DFT results

L10 manganese aluminum was studied in AM05, where its density of electronic states g(E) within roughly 0.4 eV on either side of the Fermi level equals 0.631 states/eV per atom, its degree of spin polarisation around E_F equals -37.99 % and its highest spin magnetic moment among all atomic sites equals 2.386 μ_B. Experiment gives MnAl (τ, P4/mmm) an ordered moment of 1.94 μB (for Mn).
RhAg8 (I4/mmm) was studied in DFT-HSE06, where its density of electronic states g(E) within roughly 0.4 eV on either side of the Fermi level equals 0.326 states/eV per atom.
Within HSE03, a neutral Sn antisite on the Ge site (site 1 of 2) in La₈Ge₅Sn (No. 82) (28-atom cell) is found to have a density of electronic states g(E) within roughly 0.4 eV on either side of the Fermi level of 0.370 states/eV per atom.
Sc4BBrCl4 (C2/m) was studied in BEEF-vdW, where its density of electronic states g(E) within roughly 0.4 eV on either side of the Fermi level equals 0.396 states/eV per atom.
Zn₇NiY₂ (No. 115) was studied in optB86b-vdW, where its density of electronic states g(E) within roughly 0.4 eV on either side of the Fermi level equals 0.605 states/eV per atom.
Within HSE03, Pd substituting for Pt (9-fold site) in HfPt2NiSi4 (Pm) (1 in 8) is found to have a density of electronic states g(E) within roughly 0.4 eV on either side of the Fermi level of 0.273 states/eV per atom.
Mn2NiPd9Ga2 (Cmmm) (middle pair) was studied in DFT-PBEsol, where its density of electronic states g(E) within roughly 0.4 eV on either side of the Fermi level equals 0.909 states/eV per atom, its degree of spin polarisation around E_F equals -1.30 % and its highest spin magnetic moment among all atomic sites equals 3.747 μ_B.
Within DFT-PBEsol, CeMg (No. 221) is found to have a density of electronic states g(E) within roughly 0.4 eV on either side of the Fermi level of 5.487 states/eV per atom, a degree of spin polarisation around E_F of 42.44 % and a highest spin magnetic moment among all atomic sites of 0.539 μ_B. When CeMg (Pm-3m) is measured, the ordered moment is 1.85 μB (CsCl type, for Ce, 4.2 K).